r2SCAN-D4//ωB97X-D3(BJ) gives the gas-phase abstraction pathway from VCl4 + H to VCl3 + HCl (remark: the same calculation in ωB97M-V missed its lab check on transition metals' reaction enthalpies) a ΔrH(298 K) of -95.2 kJ/mol. CCSD(T)//ωB97X-D3(BJ) gives the gas-phase silylation SiH2I2 + Si2H6 → SiH3SiH2I + SiH3I (remark: not checked against measurements) a ΔrH(298 K) of -2.8 kJ/mol. ωB97M(2)//PBE0-D3(BJ) gives the gas-phase reaction Al(OiPr)3 → AlH(OiPr)2 + Me2CO (remark: not checked against measurements) a ΔH_rxn at 298 K of 173.3 kJ/mol. ωB97M-V//ωB97X-D3(BJ) gives the gas-phase reaction HfI4 + SiF(OSiH3)3 → HfFI3 + SiI(OSiH3)3 (second reactant: a molecular model of a fluoride; surface modeled: silica) (remark: not checked against measurements) a ΔrH(298 K) of 31.9 kJ/mol, a molar Gibbs energy change on reaction at 100 °C and a pressure of 1 bar of 22.8 kJ/mol, a molar Gibbs energy change on reaction at 200 °C and a pressure of 1 bar of 19.9 kJ/mol, a molar Gibbs energy change on reaction at 300 °C and a pressure of 1 bar of 17.0 kJ/mol and a molar Gibbs energy change on reaction at 400 °C and a pressure of 1 bar of 14.0 kJ/mol. PW6B95-D3(BJ)//ωB97X-D3(BJ) gives the gas-phase reaction Hf(CH3)2Cp2 + cyclo[CH2SiH2CH2SiH2] → Hf(CH2SiH2CH2SiH2(cyclo[CHCHCHCHCH]))(CH3)2Cp (second reactant: a molecular model of a carbosilane ring of two Si; surface modeled: a low-k organosilicate) (remark: not checked against measurements) a ΔrH(298 K) of 84.0 kJ/mol. ωB97M-V//ωB97X-D3(BJ) predicts that the gas-phase abstraction Ru(dmbd)(CO)3 + Cl → Ru(CH3C(CH2)C(CH2)CH2)(CO)3 + HCl (dmbd: 2,3-dimethylbutadiene) (remark: this method missed its lab check on transition metals' reaction enthalpies) has a ΔrH(298 K) of -40.7 kJ/mol, a molar Gibbs energy change on reaction at 100 °C and a pressure of 1 bar of -51.4 kJ/mol, a molar Gibbs energy change on reaction at 200 °C and a pressure of 1 bar of -54.6 kJ/mol, a molar Gibbs energy change on reaction at 300 °C and a pressure of 1 bar of -57.8 kJ/mol and a molar Gibbs energy change on reaction at 400 °C and a pressure of 1 bar of -61.1 kJ/mol. r2SCAN+rVV10//PBE0-D3(BJ) gives the gas-phase reaction Si(CH3)3(OCH(CH2N(CH3)2)(CH3)) → Si(CH3)3(OCH(CH2NCH3)(CH3)) + CH3 (remark: not checked against measurements) a ΔrH(298 K) of 286.7 kJ/mol. r2SCAN+rVV10//PBE0-D3(BJ) gives the gas-phase reaction SiBr3I → SiBr2I + Br (remark: not checked against measurements) a ΔrH(298 K) of 348.4 kJ/mol. ωB97M(2)//PBE0-D3(BJ) predicts that the gas-phase reaction CrCp2 + H2O → CrCp(OH) + CpH (remark: not checked against measurements; far from the other functionals; a ground state's spin is unsure) has a ΔH_rxn at 298 K of 150.3 kJ/mol. r2SCAN-D4//PBE0-D3(BJ) predicts that the gas-phase reaction WBr5 + SiH4 → WHBr4 + SiH3Br (remark: not checked against measurements; spin-orbit coupling is treated only roughly) has a ΔH_rxn at 298 K of 7.2 kJ/mol. CCSD(T)//PBE0-D3(BJ) predicts that the gas-phase reaction Sr(OMe)2 → SrH(OMe) + HCHO (remark: not checked against measurements) has a ΔH_rxn at 298 K of 245.8 kJ/mol. r2SCAN-D4//PBE0-D3(BJ) predicts that the gas-phase reaction BH2(OtBu) → BH2(OH) + Me2C=CH2 (remark: not checked against measurements) has a ΔH_rxn at 298 K of 66.6 kJ/mol. r2SCAN-D4//PBE0-D3(BJ) gives the gas-phase reaction Pt(Me-amd)2 + H2O → Pt(OH)(Me-amd) + HMe-amd (Me-amd: N,N'-dimethylacetamidinato) (remark: not checked against measurements) a ΔH_rxn at 298 K of 134.3 kJ/mol. PBE0-D3(BJ) gives the gas-phase reaction Ir(MeCp)(cod) + H2 → IrH(cod) + MeCpH (cod: 1,5-cyclooctadiene) (remark: not checked against measurements) a ΔH_rxn at 298 K of 233.2 kJ/mol and a ΔS of reaction at T = 298 K and p = 1 bar of 80 J/(mol K). PBE0-D3(BJ)//ωB97X-D3(BJ) predicts that the insertion reaction SiBr4 + SiH2 → SiH2BrSiBr3 in the gas phase has a ΔrH(298 K) of -260.2 kJ/mol. PBE0-D3(BJ)//ωB97X-D3(BJ) predicts that the gas-phase protolysis Si(CH3)3(N(CH3)2) + HCOOH → Si(CH3)2(N(CH3)2)(OCHO) + CH4 has a ΔrH(298 K) of -112.8 kJ/mol. optB88-vdW//PBE0-D3(BJ) predicts that the gas-phase reaction cyclo[C(CH3)CH2CH2CH2CH] → cyclo[C(CH3)CH2CH2CHCH] + H (remark: not checked against measurements) has a ΔrH(298 K) of 335.7 kJ/mol. RPBE//PBE0-D3(BJ) gives the gas-phase reaction cyclo[C(CH(CH3)2)CH2CH2C(CH3)CHCH] → cyclo[C(CH(CH3)2)CHCH2C(CH2)CHCH] + H2 (remark: not checked against measurements) a ΔrH(298 K) of 92.3 kJ/mol. PW6B95-D3(BJ)//ωB97X-D3(BJ) gives the gas-phase protolysis MoH2Cp2 + HI → MoH2CpI + CpH (remark: the same calculation in ωB97M-V missed its lab check on transition metals' reaction enthalpies) a ΔrH(298 K) of 132.9 kJ/mol. PW6B95-D3(BJ)//ωB97X-D3(BJ) predicts that the gas-phase reaction Mo(cyclo[CH2CHCHCHCHCHCH])(CO)2 + Si(OH)(NH2)3 → MoH(cyclo[CH2CHCHCHCHCHCH])(OSi(NH2)3)(CO)2 (second reactant: a molecular model of a silanol on nitride; surface modeled: silicon nitride) (remark: not checked against measurements) has a ΔrH(298 K) of -52.4 kJ/mol. PBE0-D3(BJ)//ωB97X-D3(BJ) predicts that the metathesis reaction Rh(CH2CHCH2)(CO)2 + SiH2Cl2 → RhCl(CO)2 + SiH2ClCH2CHCH2 in the gas phase (remark: not checked against measurements) has a ΔrH(298 K) of 112.7 kJ/mol. rev-vdW-DF2//PBE0-D3(BJ) predicts that the gas-phase reaction CH3NHCN → CH2NCN + H2 (remark: not checked against measurements) has a ΔrH(298 K) of 107.9 kJ/mol. CCSD(T)//PBE0-D3(BJ) predicts that the gas-phase reaction Zn(NEt2)2 + HF → ZnF(NEt2) + HNEt2 (remark: not checked against measurements) has a ΔH_rxn at 298 K of -35.5 kJ/mol. PBE0-D3(BJ) gives the gas-phase reaction AlBrI2 → AlI2 + Br (remark: not checked against measurements) a ΔrH(298 K) of 388.3 kJ/mol and a molar reaction entropy at 298 K, 1 bar of 133 J/(mol K).